Calculated properties

transition-state theory on PBEsol with r2SCAN+rVV10's prefactor predicts that a lone copper adatom at an A step on Cu(111) whose edge has indium in every second site (remark: the same calculation in r2SCAN+rVV10 missed its lab check on barriers; the adatom is metastable, as it's lower once it enters or rearranges the surface; the added element's arrangement is assumed; only a scale, as the barrier is under 3 kT) has an adatom jump rate per path on the terrace at 25 °C of 2.1e+11 s⁻¹, an adatom jump rate per path on the terrace at 100 °C of 3.3e+11 s⁻¹, an adatom jump rate per path on the terrace at 250 °C of 5.5e+11 s⁻¹ and an adatom jump rate per path on the terrace at 400 °C of 7.3e+11 s⁻¹.